Computed values

[DFT-HSE06] BaZn2Ni [R3m]: density of states within about 0.2 eV of the Fermi level = 0.546 states/eV per atom, mean Fermi velocity = 5.439 10⁵ m/s
[EV93] TaZrMo₄ [F4̄3m, #216]: density of states within about 0.2 eV of the Fermi level = 0.630 states/eV per atom
[v2-sregTM] LaHg₃Al [I4mm, #107], -0.5% (001) biaxial strain: density of states within about 0.2 eV of the Fermi level = 0.419 states/eV per atom
[DFT-r2SCAN] L21 YAu₂In: density of states within about 0.2 eV of the Fermi level = 0.398 states/eV per atom, mean Fermi velocity = 8.764 10⁵ m/s
[DFT (LDA)] Ti₄AsSbBi₂ [P2/m, #10]: density of states within about 0.2 eV of the Fermi level = 0.657 states/eV per atom
[LAK] Ga2SbS4 [I4/m] (remark: doubtful: a missing or small moment may come from starting with too little spin, or none): density of states within about 0.2 eV of the Fermi level = 0.662 states/eV per atom
[DFT-PBEsol] LaTi3 [Cmmm]: density of states within about 0.2 eV of the Fermi level = 1.358 states/eV per atom, shear modulus (Hill average) = 34.16 GPa, Young's modulus (Hill average) = 89.42 GPa, Drude plasma energy (mean over directions) = 4.110 eV, resistivity times mean free path, ρλ (mean over directions) = 9.201 10⁻¹⁶ Ω m², Poisson's ratio (Hill average) = 0.309
[DFT-r2SCAN] Y₃PdAg₂ [P4/mmm, #123]: density of states within about 0.2 eV of the Fermi level = 0.673 states/eV per atom, Drude plasma energy (mean over directions) = 5.241 eV, Drude plasma energy (in the basal plane) = 5.370 eV, Drude plasma energy (along c) = 4.973 eV, resistivity times mean free path, ρλ (mean over directions) = 11.11 10⁻¹⁶ Ω m², resistivity times mean free path, ρλ (in the basal plane) = 10.55 10⁻¹⁶ Ω m²
[DFT-PBEsol] SrLiZn [P4/nmm, #129], using the SrMgZn cell parameters: density of states within about 0.2 eV of the Fermi level = 0.827 states/eV per atom
[DFT-PBEsol] Sc₃As₂S [Immm, #71], -1% (100) biaxial strain (remark: doubtful: the average over energy may be far from the value at the Fermi level itself, and can even change the other way): density of states within about 0.2 eV of the Fermi level = 0.291 states/eV per atom
[WC+SOC] Ir₂PdZn₄ [I4/mmm, #139]: density of states within about 0.2 eV of the Fermi level = 0.239 states/eV per atom
[TPSS] AgPtCu4 [F-43m]: density of states within about 0.2 eV of the Fermi level = 0.401 states/eV per atom
[WC] Ta2NbC2Si [I4mm]: density of states within about 0.2 eV of the Fermi level = 0.281 states/eV per atom
[DFT-HSE06] Zr₂RuSi₂ [Immm, #71], ε_[001] = +1%, uniaxial: density of states within about 0.2 eV of the Fermi level = 0.427 states/eV per atom, energy relative to the unstrained cell = 1.501 meV/atom, uniaxial stress, positive in tension = 2.956 GPa
[DFT-HSE06] BaAg3Si [I4mm]: density of states within about 0.2 eV of the Fermi level = 0.301 states/eV per atom, shear modulus (Hill average) = 23.61 GPa, Young's modulus (Hill average) = 62.06 GPa, elastic constant C11 = 116.2 GPa, elastic constant C12 = 16.08 GPa, elastic constant C13 = 37.76 GPa
[DFT-PBEsol] LaSc₄ [I4/mmm, #139], ε_[001] = -1.2%, uniaxial: density of states within about 0.2 eV of the Fermi level = 1.873 states/eV per atom